Relaxed structures from a DFT study of these cases:
- a Si vacancy with added 4 H near the interface of HfO2/SiO2 on Si0.75Ge0.25(001) strained to Si
- a Si vacancy near the interface of HfO2/SiO2 on Si0.75Ge0.25(001) strained to Si

They can include metastable forms and reference structures, such as a clean host or a free molecule. Learned potentials proposed many of the starting structures, and made any amorphous part.

A periodic cell (Ge22H8Hf33O130Si99, charge -1, net moment 1 μB), relaxed in r2SCAN:
292
Lattice="10.8885 0 0 0 10.8885 0 1.0626 -0.3853 38.1647" pbc="T T T"
O 2.833 2.773 0.048
O 8.304 8.142 0.098
Si 4.038 3.87 0.219
Si 9.466 9.281 0.198
Si 1.587 1.757 0.327
Si 1.989 7.069 0.294
Si 4.059 9.397 0.271
Si 7.198 6.991 0.401
Si 7.493 1.815 0.48
Si 9.133 3.583 0.475
Ge 2.821 0.064 1.537
Si 0.234 8.148 1.493
Si 8.498 0.063 1.623
Si 5.666 2.78 1.595
Si 3.06 5.515 1.63
Ge 5.578 8.193 1.623
Ge 8.297 5.4 1.729
Ge 0.058 2.768 1.757
Si 4.29 1.385 2.932
Ge 1.551 4.223 2.992
Si 9.802 6.801 2.959
Si 1.51 9.529 2.964
Ge 7.008 9.631 2.961
Si 6.903 4.094 3.121
Si 4.325 6.814 3.1
Si 9.75 1.303 3.16
Ge 2.927 2.747 4.348
Ge 8.394 8.179 4.334
Si 0.239 -0.036 4.45
Si 5.606 0.055 4.374
Si 8.331 2.721 4.42
Si 0.198 5.521 4.433
Si 2.901 8.204 4.364
Si 5.638 5.474 4.497
Si 1.564 1.382 5.772
Si 6.97 1.379 5.761
Si 4.251 4.114 5.782
Si 9.72 4.112 5.766
Si 7.024 6.846 5.788
Si 1.562 6.862 5.765
Si 9.737 9.528 5.77
Si 4.267 9.558 5.758
Ge 8.359 0.005 7.139
Si 2.932 0.061 7.133
Ge 5.604 2.734 7.148
Si 11.084 2.742 7.135
Si 8.399 5.514 7.135
Si 5.641 8.192 7.138
Ge 2.902 5.486 7.174
Ge 11.064 8.162 7.179
Si 9.756 1.378 8.519
Si 1.518 4.101 8.543
Ge 7.022 4.149 8.508
Si 7 9.509 8.53
Si 4.274 1.355 8.554
Si 4.32 6.832 8.555
Si 9.71 6.81 8.601
Ge 1.565 9.585 8.551
Si 5.707 0.032 9.85
Si 11.036 0.021 9.937
Ge 8.328 2.677 9.9
Si 2.931 2.778 9.873
Si 11.071 5.447 9.947
Si 5.652 5.473 9.938
Ge 2.967 8.197 9.966
Si 8.346 8.199 9.951
Si 6.464 1.836 11.103
Si 1.575 1.396 11.169
Si 9.678 4.086 11.264
Si 4.205 4.197 11.276
Si 6.988 6.833 11.31
Si 1.485 6.876 11.318
Si 4.414 9.588 11.269
Si 9.646 9.589 11.386
H 7.348 0.905 12.308
H 4.788 3.471 12.424
Ge 3.009 0.1 12.539
Ge 11.055 2.663 12.555
Si 2.904 5.602 12.641
Ge 8.383 5.496 12.695
Si 11.054 8.238 12.703
Ge 5.673 8.192 12.766
Si 8.397 -0.1 13.009
H 6.457 3.187 13.406
H 5.451 1.814 13.603
Ge 1.609 4.062 13.869
Si 1.67 9.586 13.893
Si 9.83 1.327 14.136
Si 9.778 6.843 14.111
Si 4.228 6.857 14.17
Si 4.296 1.161 14.252
Si 7.153 4.17 14.265
Ge 7.013 9.451 14.444
Si 0.603 0.185 15.329
Si 2.692 2.503 15.254
Si 11.013 5.221 15.261
Si 8.836 3.006 15.402
Si 3.227 8.656 15.384
Si 5.849 5.73 15.467
Si 5.013 10.248 15.553
Si 8.249 7.786 15.662
O 1.624 1.381 15.796
O 9.966 4.101 15.924
O 7.063 6.709 15.975
H 0.903 5.867 16.343
O 3.069 3.345 16.598
O 8.253 2.214 16.719
O 11.221 10.248 16.738
O 5.1 5.379 16.884
O 2.42 8.536 16.854
H 5.24 10.617 16.982
O 8.899 8.064 17.16
Si 1.277 9.332 17.701
Si 2.614 3.376 18.142
O 6.502 3.554 18.092
Si 7.89 2.726 18.2
O 10.06 5.912 18.191
O 1.094 3.969 18.293
Si 5.324 4.644 18.289
Si 9.783 7.496 18.392
O 11.195 8.278 18.458
O 2.704 1.886 18.746
O 9.243 3.476 18.741
O 3.85 4.195 18.837
Si 10.528 4.496 18.837
O 2.008 10.233 18.843
O 7.47 1.499 19.146
O 5.949 5.584 19.462
Si 2.089 0.732 19.671
O 8.985 7.713 19.826
O 0.581 1.243 20.041
O 6.679 10.063 20.153
Si 7.546 0.537 20.422
O 10.752 4.762 20.414
O 9.139 0.238 20.619
O 2.942 0.56 21.035
Si 6.385 5.184 20.968
Si 10.409 1.016 21.21
O 7.829 4.531 21.256
Si 9.19 7.976 21.411
Hf 6.002 8.786 21.468
O 5.285 4.148 21.602
O 6.378 6.65 21.687
O 7.085 1.2 21.816
O 3.249 5.747 21.827
O 10.352 8.946 21.777
Hf 9.719 4.452 21.989
O 10.046 2.402 22.055
O 4.151 8.219 22.058
O 7.848 8.556 22.238
O 2.848 3.13 22.325
Si 3.886 4.352 22.349
O 9.326 6.57 22.273
O 1.549 7.689 22.312
O 11.071 0.272 22.495
Si 3.011 7.173 22.534
O 5.397 10.261 22.738
Hf 3.147 1.02 22.939
O 11.288 4.799 23.316
Hf 0.696 9.225 23.291
Hf 7.575 6.618 23.503
O 2.59 9.943 23.454
Hf 6.58 0.834 23.695
O 4.902 1.941 23.741
O 1.596 1.803 23.901
O 3.837 4.584 24.01
O 6.465 4.988 23.985
Hf 10.439 1.529 24.11
O 8.856 4.85 24.126
O 8.412 1.97 24.168
O 3.34 7.191 24.21
O 5.874 7.596 24.217
Hf 1.845 3.815 24.336
Hf 4.44 9.178 24.285
O 11.46 7.818 24.824
Hf 10.425 6.023 24.893
O 10.63 10.591 24.891
O 8.724 7.442 24.956
Hf 5.034 5.905 25.147
O 6.22 10.131 25.053
O 3.718 0.321 25.223
Hf 7.502 3.591 25.174
O 10.998 3.054 25.419
O 1.374 5.467 25.631
O 6.58 1.655 25.706
Hf 4.538 2.182 25.876
O 2.716 2.998 26.063
O 5.584 3.994 26.096
Hf 2.153 7.303 26.171
O 3.712 8.758 26.191
O 6.695 6.256 26.486
O 3.754 6.007 26.669
O 8.599 9.757 26.685
O 9.787 5.983 26.77
Hf 6.816 -0.257 26.917
Hf 8.293 7.572 26.946
Hf 10.518 10.407 26.947
O 1.452 0.76 27.005
O 1.277 9.106 27.028
O 7.993 3.743 27.067
Hf 3.018 10.459 27.063
O 9.92 1.438 27.195
Hf 0.935 2.699 27.316
O 4.689 0.878 27.512
O 6.486 8.804 27.714
Hf 6.506 4.9 28.052
O 1.944 6.892 28.231
O 9.968 7.933 28.181
O 7.263 1.12 28.351
O 10.387 3.899 28.358
Hf 8.874 2.482 28.537
O 2.235 3.778 28.476
O 4.898 3.66 28.618
Hf 3.375 5.456 28.654
O 8.019 6.158 28.707
Hf 9.951 5.839 28.91
O 5.219 6.376 29.006
O 2.766 9.71 29.027
O 10.614 10.321 29.03
Hf 0.828 8.498 29.137
Hf 5.592 1.868 29.362
O 0.918 1.852 29.499
Hf 5.754 8.316 29.545
O 7.294 3.455 29.56
O 5.406 10.475 29.82
O 3.721 1.496 30.048
O 11.066 6.92 30.268
O 9.275 1.87 30.43
Hf 2.348 2.956 30.357
O 2.896 5.098 30.537
O 7.372 8.188 30.517
Hf 10.893 0.476 30.741
Hf 3.602 10.353 30.679
O 9.529 4.658 30.883
O 4.392 8.458 31.041
O 0.907 9.347 31.043
O 5.838 2.497 31.39
Hf 7.92 3.233 31.552
O 1.937 0.843 31.751
O 1.04 3.673 31.803
Si 10.563 4.491 32.105
Si 7.7 8.386 32.087
O 3.487 3.364 32.224
O 7.059 4.92 32.215
O 9.16 7.823 32.348
Hf 11.153 7.856 32.302
O 9.868 0.079 32.427
O 2.38 7.198 32.411
O 7.453 9.935 32.455
Hf 2.5 5.17 32.617
Si 4.82 2.588 32.667
O 7.79 1.686 32.768
O 11.222 5.798 32.774
O 6.485 7.577 32.901
O 3.199 9.824 32.851
O 4.252 1.099 33.024
Si 8.394 0.23 33.071
Si 2.736 0.463 33.143
O 4.709 5.929 33.086
Hf 4.04 7.936 33.117
O 9.732 3.575 33.196
Si 6.359 5.923 33.237
O 5.429 3.31 33.994
O 11.177 8.718 34.081
O 1.908 0.768 34.454
O 2.426 5.179 34.572
O 7.169 5.824 34.647
O 8.241 0.049 34.691
Si 9.957 3.422 34.865
O 3.397 7.591 34.964
O 11.487 2.872 35.184
O 8.76 2.494 35.386
O 9.619 4.904 35.395
O 9.24 7.459 35.373
O 3.468 2.535 35.453
Si 5.095 2.789 35.526
Si 10.736 8.131 35.516
O 6.169 1.55 35.645
Si 1.937 1.953 35.578
Si 8.472 6.051 35.609
Si 2.419 6.43 35.599
Si 7.782 1.225 35.703
O 11.797 6.959 35.854
O 5.432 3.787 36.767
O 10.804 9.205 36.756
O 1.842 1.266 37.035
O 2.824 5.86 37.062
O 7.859 5.976 37.105
O 8.111 0.766 37.2
H 5.77 9.582 37.223
H 10.687 3.627 37.315
O 4.008 7.913 37.949

A periodic cell (Ge22H8Hf33O130Si99), relaxed in r2SCAN:
292
Lattice="10.8885 0 0 0 10.8885 0 1.0626 -0.3853 38.1647" pbc="T T T"
O 2.843 2.767 0.065
O 8.312 8.135 0.114
Si 4.049 3.865 0.208
Si 9.477 9.271 0.188
Si 1.597 1.749 0.317
Si 2.002 7.059 0.281
Si 4.074 9.388 0.263
Si 7.207 6.979 0.391
Si 7.508 1.802 0.471
Si 9.149 3.572 0.47
Ge 2.833 0.056 1.525
Si 0.246 8.139 1.482
Si 8.518 0.052 1.62
Si 5.68 2.775 1.583
Si 3.073 5.507 1.624
Ge 5.591 8.181 1.616
Ge 8.309 5.389 1.719
Ge 0.07 2.754 1.753
Si 4.303 1.378 2.916
Si 9.814 6.791 2.944
Si 1.523 9.521 2.95
Ge 1.561 4.213 2.982
Ge 7.024 9.614 2.953
Si 6.915 4.086 3.11
Si 4.337 6.806 3.094
Si 9.768 1.292 3.159
Ge 2.941 2.737 4.334
Ge 8.408 8.161 4.329
Si 5.62 0.046 4.353
Si 8.342 2.712 4.404
Si 0.206 5.51 4.418
Si 2.911 8.199 4.35
Si 0.262 10.84 4.449
Si 5.652 5.465 4.489
Si 6.985 1.364 5.742
Si 9.727 4.098 5.748
Si 1.569 6.855 5.744
Si 4.285 9.555 5.737
Si 1.597 1.367 5.772
Si 4.261 4.105 5.769
Si 7.044 6.82 5.79
Si 9.749 9.517 5.76
Si 2.964 0.041 7.142
Ge 8.372 0.001 7.127
Si 0.208 2.732 7.109
Ge 5.615 2.714 7.126
Ge 2.91 5.482 7.149
Si 8.411 5.474 7.149
Si 5.657 8.19 7.111
Ge 11.072 8.147 7.165
Si 9.775 1.371 8.502
Si 1.515 4.103 8.507
Ge 7.006 4.117 8.517
Si 4.323 6.844 8.513
Si 7.015 9.5 8.513
Ge 1.573 9.571 8.536
Si 4.291 1.364 8.56
Si 9.72 6.797 8.591
Si 2.906 2.783 9.843
Si 5.688 -0.027 9.864
Si 11.055 0.005 9.925
Ge 8.397 2.704 9.903
Si 11.09 5.445 9.941
Si 5.65 5.502 9.896
Si 8.361 8.182 9.941
Ge 2.963 8.179 9.952
Si 7.084 1.237 11.247
Si 1.579 1.392 11.161
Si 4.183 4.232 11.204
Si 9.712 4.104 11.289
Si 1.525 6.838 11.325
Si 6.992 6.826 11.295
Si 4.389 9.552 11.286
Si 9.692 9.547 11.364
H 6.19 2.124 12.001
H 4.953 3.359 12.109
Ge 3.01 0.104 12.538
Ge 11.062 2.65 12.56
Ge 8.375 5.498 12.701
Si 2.937 5.56 12.672
Si 11.087 8.202 12.709
Si 8.322 -0.022 12.801
Ge 5.679 8.174 12.759
H 6.289 3.321 13.558
H 5.349 1.941 13.774
Ge 1.599 4.056 13.877
Si 1.665 9.6 13.893
Si 9.755 1.317 14.073
Si 9.767 6.844 14.122
Si 4.227 6.864 14.175
Si 4.225 1.153 14.306
Si 7.145 4.24 14.325
Ge 7.02 9.522 14.358
Si 0.526 0.169 15.316
Si 2.608 2.486 15.291
Si 10.997 5.214 15.265
Si 8.808 2.99 15.4
Si 3.218 8.666 15.383
Si 5.854 5.813 15.509
Si 5.024 10.24 15.547
Si 8.259 7.869 15.653
O 1.465 1.425 15.793
O 9.964 4.068 15.889
O 6.997 6.886 15.972
H 0.893 5.852 16.346
O 3.024 3.336 16.609
O 8.246 2.19 16.713
O 11.181 10.211 16.709
O 2.41 8.546 16.841
O 5.098 5.438 16.906
H 5.292 10.588 16.972
O 8.917 8.109 17.144
Si 1.26 9.335 17.696
O 6.482 3.559 18.026
Si 7.867 2.729 18.192
Si 2.587 3.39 18.163
O 10.032 5.923 18.16
O 1.069 3.989 18.295
Si 5.318 4.654 18.292
Si 9.774 7.508 18.391
O 11.198 8.271 18.456
O 9.217 3.493 18.712
O 2.685 1.904 18.763
O 3.838 4.212 18.823
Si 10.498 4.514 18.838
O 1.992 10.261 18.806
O 7.431 1.52 19.149
O 5.964 5.566 19.464
Si 2.069 0.739 19.68
O 8.971 7.722 19.812
O 0.559 1.238 20.038
O 6.654 10.072 20.146
Si 7.521 0.545 20.421
O 10.717 4.787 20.407
O 9.116 0.25 20.598
O 2.921 0.547 21.035
Si 6.383 5.181 20.982
Si 10.385 1.018 21.21
O 7.823 4.52 21.261
Si 9.181 7.983 21.403
Hf 5.99 8.795 21.475
O 5.276 4.147 21.599
O 6.377 6.655 21.681
O 10.356 8.944 21.747
O 7.068 1.204 21.816
O 3.241 5.745 21.822
O 10.034 2.409 22.047
Hf 9.708 4.455 22.003
O 4.141 8.218 22.043
O 7.843 8.57 22.23
O 2.845 3.125 22.321
Si 3.878 4.352 22.35
O 9.311 6.576 22.262
O 1.541 7.686 22.308
O 11.035 0.269 22.495
Si 3.004 7.172 22.529
O 5.377 10.27 22.738
Hf 3.143 1.018 22.945
O 11.285 4.802 23.313
Hf 0.684 9.221 23.284
Hf 7.57 6.629 23.506
O 2.575 9.941 23.45
Hf 6.571 0.836 23.701
O 4.895 1.946 23.745
O 1.585 1.798 23.891
O 3.829 4.586 24.008
O 6.461 4.995 23.979
Hf 10.429 1.525 24.114
O 8.852 4.853 24.119
O 8.403 1.972 24.163
O 3.335 7.193 24.205
O 5.867 7.604 24.209
Hf 1.838 3.812 24.335
Hf 4.428 9.181 24.288
O 11.455 7.815 24.819
Hf 10.422 6.022 24.896
O 10.625 10.588 24.891
O 8.723 7.444 24.955
Hf 5.028 5.907 25.143
O 6.213 10.131 25.051
O 3.71 0.319 25.215
Hf 7.495 3.593 25.17
O 10.993 3.055 25.416
O 1.371 5.465 25.63
O 6.575 1.656 25.706
Hf 4.534 2.183 25.879
O 2.709 2.994 26.058
O 5.578 3.995 26.087
Hf 2.147 7.302 26.169
O 3.707 8.756 26.191
O 6.692 6.253 26.479
O 3.75 6.007 26.666
O 8.593 9.755 26.684
O 9.782 5.979 26.77
Hf 6.808 -0.263 26.917
Hf 8.288 7.572 26.947
Hf 10.512 10.404 26.946
O 1.447 0.758 27.003
O 1.27 9.103 27.026
O 7.988 3.741 27.062
Hf 3.01 10.458 27.062
O 9.916 1.436 27.189
Hf 0.93 2.697 27.314
O 4.684 0.871 27.509
O 6.485 8.795 27.712
Hf 6.501 4.898 28.048
O 1.937 6.888 28.229
O 9.963 7.928 28.181
O 7.259 1.115 28.349
O 10.382 3.896 28.357
Hf 8.868 2.478 28.532
O 2.232 3.773 28.474
O 4.895 3.649 28.607
Hf 3.369 5.454 28.649
O 8.013 6.154 28.706
Hf 9.945 5.836 28.908
O 5.215 6.368 29.003
O 2.76 9.704 29.023
O 10.61 10.317 29.029
Hf 0.824 8.494 29.133
Hf 5.59 1.863 29.357
O 0.916 1.849 29.499
Hf 5.755 8.307 29.543
O 7.289 3.451 29.557
O 5.402 10.463 29.812
O 3.72 1.488 30.048
O 11.061 6.917 30.269
O 9.27 1.865 30.427
Hf 2.348 2.949 30.353
O 2.897 5.092 30.535
O 7.373 8.182 30.518
Hf 10.89 0.472 30.738
Hf 3.6 10.344 30.673
O 9.526 4.65 30.886
O 4.391 8.449 31.04
O 0.907 9.343 31.041
O 5.84 2.487 31.388
Hf 7.918 3.225 31.547
O 1.938 0.838 31.752
O 1.042 3.669 31.802
Si 10.564 4.485 32.104
Si 7.699 8.384 32.087
O 3.489 3.358 32.224
O 7.061 4.912 32.216
Hf 11.152 7.848 32.292
O 9.869 0.075 32.427
O 2.38 7.192 32.41
O 9.16 7.823 32.356
O 7.449 9.933 32.455
Hf 2.5 5.164 32.609
Si 4.821 2.58 32.662
O 7.792 1.686 32.778
O 11.221 5.793 32.775
O 3.201 9.817 32.85
O 6.486 7.572 32.903
O 4.253 1.095 33.032
Si 8.395 0.226 33.068
Si 2.739 0.456 33.139
O 4.711 5.923 33.087
Hf 4.042 7.931 33.109
O 9.739 3.566 33.199
Si 6.361 5.919 33.233
O 5.433 3.302 33.992
O 11.189 8.705 34.08
O 1.913 0.761 34.456
O 2.426 5.168 34.571
O 7.173 5.819 34.646
O 8.246 0.04 34.691
Si 9.964 3.414 34.861
O 3.402 7.584 34.965
O 11.493 2.866 35.194
O 8.773 2.485 35.4
O 9.625 4.894 35.403
O 9.248 7.451 35.383
O 3.475 2.527 35.467
Si 5.102 2.781 35.518
Si 10.747 8.119 35.509
Si 1.943 1.947 35.572
Si 8.478 6.042 35.601
Si 2.425 6.422 35.59
Si 7.791 1.217 35.699
O 6.178 1.546 35.656
O 11.807 6.953 35.871
O 5.438 3.782 36.764
O 10.808 9.197 36.755
O 1.849 1.261 37.036
O 2.837 5.849 37.058
O 7.865 5.967 37.103
O 8.119 0.751 37.201
H 5.791 9.574 37.22
H 10.717 3.625 37.321
O 4.022 7.905 37.953

A periodic cell (Ge22H8Hf33O130Si99), relaxed in r2SCAN:
292
Lattice="10.8885 0 0 0 10.8885 0 1.0626 -0.3853 38.1647" pbc="T T T"
O 2.839 2.774 0.068
O 8.309 8.142 0.117
Si 4.046 3.87 0.212
Si 9.474 9.278 0.191
Si 1.593 1.755 0.321
Si 1.999 7.064 0.284
Si 4.071 9.394 0.264
Si 7.205 6.986 0.394
Si 7.506 1.808 0.472
Si 9.145 3.578 0.471
Ge 2.829 0.062 1.527
Si 0.243 8.145 1.484
Si 8.514 0.059 1.623
Si 5.678 2.778 1.585
Si 3.069 5.513 1.626
Ge 5.587 8.188 1.619
Ge 8.305 5.394 1.721
Ge 0.066 2.762 1.756
Si 4.3 1.383 2.918
Si 9.811 6.797 2.946
Ge 1.557 4.22 2.984
Si 1.519 9.527 2.952
Ge 7.019 9.623 2.956
Si 6.912 4.09 3.111
Si 4.333 6.813 3.096
Si 9.763 1.3 3.162
Ge 2.938 2.744 4.334
Ge 8.404 8.168 4.328
Si 0.258 -0.041 4.449
Si 5.614 0.053 4.359
Si 8.338 2.719 4.41
Si 0.202 5.518 4.422
Si 2.906 8.204 4.354
Si 5.647 5.469 4.487
Si 6.978 1.374 5.747
Si 4.277 9.561 5.743
Si 1.589 1.38 5.769
Si 4.256 4.113 5.771
Si 9.723 4.108 5.754
Si 7.034 6.83 5.784
Si 1.565 6.862 5.75
Si 9.745 9.524 5.758
Ge 8.367 0.004 7.124
Si 2.95 0.053 7.14
Si 0.207 2.743 7.113
Ge 5.608 2.727 7.133
Si 8.403 5.493 7.146
Si 5.649 8.191 7.114
Ge 2.905 5.488 7.156
Ge 11.067 8.157 7.168
Si 9.77 1.377 8.493
Si 1.518 4.107 8.52
Ge 7.009 4.132 8.517
Si 4.321 6.843 8.525
Si 7.009 9.502 8.505
Ge 1.569 9.579 8.541
Si 4.286 1.364 8.558
Si 9.715 6.806 8.593
Si 5.719 0.002 9.858
Si 11.05 0.029 9.92
Ge 8.373 2.678 9.9
Si 2.918 2.791 9.859
Si 11.079 5.449 9.943
Si 5.641 5.497 9.916
Si 8.34 8.185 9.938
Ge 2.967 8.194 9.957
Si 1.576 1.404 11.165
Si 6.602 1.72 11.162
Si 4.156 4.26 11.246
Si 9.685 4.104 11.275
Si 6.982 6.831 11.306
Si 1.485 6.881 11.316
Si 4.397 9.586 11.276
Si 9.649 9.588 11.344
H 4.881 3.432 12.231
Ge 3 0.108 12.54
H 7.299 0.953 12.466
Ge 11.058 2.671 12.553
Ge 8.369 5.499 12.704
Si 2.891 5.61 12.674
Si 11.047 8.243 12.706
Ge 5.666 8.189 12.76
Si 8.395 -0.099 12.979
H 6.392 3.232 13.454
H 5.4 1.865 13.639
Ge 1.599 4.064 13.884
Si 1.669 9.592 13.894
Si 9.813 1.341 14.122
Si 9.769 6.843 14.114
Si 4.224 6.869 14.181
Si 4.263 1.165 14.268
Si 7.139 4.194 14.291
Ge 6.998 9.465 14.43
Si 0.581 0.174 15.333
Si 2.662 2.504 15.278
Si 11.001 5.223 15.272
Si 8.813 3.002 15.417
Si 3.22 8.665 15.394
Si 5.84 5.758 15.493
Si 5.008 10.26 15.563
Si 8.257 7.807 15.671
O 1.557 1.406 15.79
O 9.952 4.095 15.906
O 7.032 6.776 15.969
H 0.891 5.872 16.351
O 3.051 3.345 16.609
O 8.249 2.196 16.724
O 11.205 10.232 16.729
O 5.086 5.41 16.898
O 2.412 8.543 16.851
H 5.256 10.629 16.986
O 8.908 8.075 17.157
Si 1.268 9.334 17.712
O 6.499 3.569 18.041
Si 7.877 2.729 18.207
Si 2.602 3.381 18.161
O 10.05 5.913 18.179
O 1.083 3.979 18.293
Si 5.321 4.651 18.298
Si 9.779 7.495 18.405
O 11.194 8.272 18.459
O 9.234 3.48 18.725
O 2.694 1.889 18.75
O 3.848 4.198 18.836
Si 10.516 4.502 18.85
O 2.002 10.247 18.831
O 7.431 1.521 19.158
O 5.959 5.577 19.465
Si 2.082 0.736 19.687
O 8.975 7.714 19.824
O 0.574 1.243 20.045
O 6.666 10.068 20.151
Si 7.531 0.542 20.427
O 10.738 4.772 20.418
O 9.129 0.252 20.593
O 2.938 0.555 21.04
Si 6.388 5.186 20.98
Si 10.395 1.02 21.213
O 7.83 4.525 21.252
Si 9.186 7.981 21.413
Hf 5.996 8.795 21.482
O 5.284 4.151 21.602
O 6.384 6.657 21.685
O 7.083 1.197 21.825
O 3.247 5.745 21.826
O 10.36 8.945 21.754
Hf 9.713 4.454 22.006
O 4.146 8.218 22.045
O 10.038 2.408 22.052
O 7.849 8.569 22.24
O 2.853 3.126 22.325
O 9.318 6.574 22.27
O 1.546 7.687 22.31
Si 3.885 4.353 22.353
O 11.043 0.269 22.497
Si 3.009 7.173 22.532
O 5.382 10.271 22.744
Hf 3.151 1.02 22.952
O 11.289 4.801 23.317
Hf 0.691 9.222 23.289
Hf 7.575 6.629 23.512
O 2.581 9.942 23.454
Hf 6.578 0.834 23.708
O 4.903 1.947 23.751
O 1.591 1.799 23.895
O 3.834 4.587 24.011
O 6.465 4.995 23.983
Hf 10.434 1.526 24.118
O 8.856 4.852 24.123
O 8.409 1.973 24.169
O 3.34 7.194 24.208
O 5.871 7.604 24.212
Hf 1.843 3.813 24.338
Hf 4.432 9.181 24.293
O 11.46 7.815 24.822
Hf 10.426 6.022 24.9
O 10.629 10.588 24.894
O 8.727 7.445 24.96
Hf 5.032 5.908 25.147
O 6.217 10.131 25.058
O 3.714 0.321 25.219
Hf 7.499 3.593 25.176
O 10.997 3.055 25.42
O 1.375 5.466 25.633
O 6.58 1.656 25.713
Hf 4.539 2.184 25.886
O 2.714 2.995 26.062
O 5.582 3.996 26.091
Hf 2.151 7.302 26.173
O 3.71 8.758 26.194
O 6.696 6.254 26.483
O 3.754 6.008 26.669
O 8.597 9.756 26.689
O 9.786 5.98 26.774
Hf 6.811 -0.262 26.924
Hf 10.515 10.406 26.95
O 1.45 0.759 27.006
Hf 8.291 7.572 26.952
O 1.274 9.104 27.029
O 7.992 3.742 27.067
Hf 3.013 10.459 27.066
O 9.919 1.438 27.193
Hf 0.933 2.699 27.319
O 4.687 0.871 27.513
O 6.488 8.796 27.716
Hf 6.504 4.899 28.052
O 1.94 6.889 28.232
O 9.966 7.93 28.184
O 7.262 1.116 28.355
O 10.385 3.897 28.361
Hf 8.872 2.479 28.537
O 2.235 3.774 28.478
O 4.898 3.65 28.61
Hf 3.372 5.454 28.653
O 8.016 6.156 28.709
Hf 9.949 5.837 28.913
O 5.218 6.369 29.007
O 2.763 9.706 29.026
O 10.613 10.319 29.032
Hf 0.827 8.495 29.137
Hf 5.592 1.864 29.363
O 0.918 1.849 29.502
Hf 5.757 8.309 29.547
O 7.292 3.453 29.561
O 5.404 10.465 29.816
O 3.722 1.49 30.052
O 11.064 6.919 30.273
O 9.273 1.867 30.432
Hf 2.349 2.951 30.357
O 2.899 5.094 30.538
O 7.375 8.184 30.521
Hf 10.893 0.473 30.742
Hf 3.601 10.346 30.677
O 9.528 4.653 30.888
O 4.392 8.451 31.043
O 0.91 9.345 31.044
O 5.841 2.49 31.392
Hf 7.92 3.228 31.551
O 1.939 0.84 31.755
O 1.043 3.671 31.805
Si 10.565 4.488 32.107
Si 7.701 8.386 32.091
O 3.489 3.36 32.227
O 7.062 4.915 32.22
Hf 11.154 7.851 32.296
O 9.87 0.076 32.43
O 2.381 7.194 32.413
O 9.161 7.824 32.358
O 7.451 9.934 32.458
Hf 2.501 5.166 32.613
Si 4.822 2.583 32.666
O 7.793 1.687 32.78
O 11.222 5.795 32.778
O 6.487 7.574 32.906
O 3.202 9.82 32.853
O 4.254 1.098 33.036
Si 8.395 0.227 33.071
Si 2.74 0.458 33.143
O 4.711 5.925 33.091
Hf 4.043 7.933 33.114
O 9.738 3.57 33.202
Si 6.361 5.921 33.237
O 5.433 3.305 33.995
O 11.188 8.709 34.083
O 1.913 0.764 34.459
O 2.425 5.172 34.574
O 7.173 5.821 34.649
O 8.246 0.044 34.694
Si 9.963 3.418 34.864
O 3.402 7.587 34.968
O 11.492 2.87 35.195
O 8.771 2.489 35.401
O 9.625 4.898 35.405
O 9.247 7.455 35.385
O 3.474 2.531 35.469
Si 5.101 2.785 35.522
Si 10.745 8.124 35.513
Si 1.942 1.951 35.575
Si 8.477 6.045 35.604
Si 2.424 6.426 35.593
Si 7.79 1.221 35.701
O 6.178 1.549 35.659
O 11.806 6.958 35.873
O 5.436 3.785 36.768
O 10.806 9.203 36.757
O 1.846 1.265 37.039
O 2.835 5.853 37.061
O 7.864 5.973 37.106
O 8.119 0.755 37.203
H 5.787 9.58 37.222
H 10.713 3.63 37.321
O 4.019 7.91 37.954
